Calculated properties

At the transition-state theory on ωB97M-V//r2SCAN+rVV10 level, the reaction [C6H6N]* + HfCl4 → Cl* + [C6H6N]HfCl3 at a full inhibitor layer of aniline (bound by aniline → C6H6N* + H*; 2.7 per nm²) on unpassivated a-Al₂O₃ slab without adsorbates (lateral cell area 1.11 nm², under 10 Pa of gas) (remark: not checked against measurements; from a constrained structure, not a true saddle; one patch of a glass that a learned potential made; the products lie above the transition state; with estimated vibrations) shows a log10 of the net rate per site in s⁻¹, ignoring competing reactions (150 °C) of -1.4, a log10 of the net rate per site in s⁻¹, ignoring competing reactions (250 °C) of 1.9 and a log10 of the net rate per site in s⁻¹, ignoring competing reactions (350 °C) of 2.5.
At the ωB97M-V//r2SCAN+rVV10 level, the reaction O-H* + MoO2Cl2 → O-MoO2Cl* + HCl at a full inhibitor layer of (dimethylamino)dimethyl(octyl)silane (bound by SiMe2(nOct)(NMe2) + H* → SiC10H23* + C2H7N; 2.8 per nm²) on amorphous SiO2 with 4.1 OH per nm² (1.45 nm² cell) (remark: not checked against measurements; an unconfirmed saddle; one patch of a glass that a learned potential made; the slab has a lower form) shows a transition-state energy (relative to the separated reactants) of 1.34 eV and an activation barrier (from the adsorbed state) of 2.07 eV.
According to transition-state theory on r2SCAN+rVV10, the reaction HfCl4 → HfCl4 (which only trades Cl with the surface, and is left with no bond to it) on β-Si3N4(0001) with 6.0 Cl and 6.0 NH per nm² (1.50 nm² cell, gas at 10 Pa) (remark: this method missed its lab check on sticking probabilities; a product has no bond to the surface, and might desorb) has a log10 of the reverse rate constant in s⁻¹ (250 °C) of -4.0.
At the optB88-vdW//r2SCAN+rVV10 level, the reaction Ru(acac)3 → Ru(acac)2* + acac* (Ru(acac)3 = tris(acetylacetonato)ruthenium) on Ru (0001), bare (A = 1.57 nm² per cell) (remark: r2SCAN+rVV10 missed its lab check on barriers; a higher saddle may lie on the way; crowded by its periodic images; the adsorbed molecule has a nearly broken bond) shows an activation barrier (from the adsorbed state) of 1.01 eV.